First-principles data

TiNbW2Al12 (Fmmm), Hg substituting for Al (next to 8 Al, 1 Nb, 1 Ti and 2 W), 1 in 24
functional: DFT-PBEsol
substitution energy E$_{sub}$: 0.75 eV

HgZnTe$_{2}$ (P3m1), Sb$_{\mathrm{Te}}$ defect (next to 1 Hg and 3 Zn), substituted fraction x = 1/18
functional: DFT (LDA)
substitution energy E$_{sub}$: 0.96 eV

SbI4 (Imma), Pb substituting for Sb, 1 in 6
functional: PBEsol+D3(BJ)
remark: doubtful: it includes the strain energy of another functional's geometry
substitution energy E$_{sub}$: -0.34 eV

YAuO$_{2}$ (P6$_{3}$/mmc), F$_{\mathrm{O}}$ defect, doped at 1 in 16, biaxially strained by -1.5% in the (0001) plane
functional: DFT-PBEsol
remark: doubtful: it includes the strain energy of another functional's geometry
substitution energy E$_{sub}$: 1.01 eV

Ni$_{2}$GeSi (P2$_{1}$/m), Zn$_{\mathrm{Si}}$ defect, substituted fraction x = 1/8
functional: DFT-PBE
remark: doubtful: it includes the strain energy of another functional's geometry
substitution energy E$_{sub}$: 0.64 eV

BaTiO$_{3}$ (Pm$\bar{3}$m), Nb$_{\mathrm{Ti}}$ defect, substituted fraction x = 1/8
functional: PW91
remark: doubtful: it includes the strain energy of another functional's geometry
substitution energy E$_{sub}$: 0.94 eV

TiMoN2 (P63/mmc), Fe substituting for Ti, 1 in 8
functional: SevenNet-l3i5 (machine-learned potential)
substitution energy E$_{sub}$: 2.86 eV

Rh$_{3}$IrO$_{8}$ (C2/m), In$_{\mathrm{Rh}}$ defect (site 1 of 2), substituted fraction x = 1/6
functional: PET-OMAD-S (machine-learned potential)
substitution energy E$_{sub}$: -0.51 eV

HfZr2TiO8 (Fmm2), S substituting for O (4-fold site), 1 in 16
functional: DFT-PBE
remark: doubtful: it includes the strain energy of another functional's geometry
substitution energy E$_{sub}$: 3.84 eV

CdMgTe$_{2}$ (P3m1), Br$_{\mathrm{Te}}$ defect (next to 1 Cd and 3 Mg), substituted fraction x = 1/18
functional: DFT-PBE
substitution energy E$_{sub}$: 0.46 eV

zinc-blende CdTe (F-43m), Li substituting for Cd, 1 in 16
functional: DFT-PBEsol
substitution energy E$_{sub}$: -0.15 eV

NaGa$_{4}$ (I4/mmm), Cd$_{\mathrm{Na}}$ defect, substituted fraction x = 1/5
functional: DFT-PBEsol
substitution energy E$_{sub}$: 1.14 eV